First-principles data

| Compound | Symmetry | Case | Method | Remark | Arsenic-75 hyperfine tensor eigenvalue with the smallest absolute value [MHz] | Principal HFCC A(⁷⁵As), intermediate in magnitude [MHz] | Arsenic-75 hyperfine tensor eigenvalue with the largest absolute value [MHz] |
|---|---|---|---|---|---|---|---|
| zinc-blende GaAs | F-43m | interstitial As, charge 0, spin 1/2, about Cs symmetry, nucleus: As with 1 As at 2.38 Å and 3 Ga at 2.38 to 2.59 Å, part of the defect, 2.38 Å from the atom with the most spin | HSE06 | the isotropic part lacks core polarization; in a test radical the isotropic part was over 25% off the all-electron value | -108 | -116 | 151 |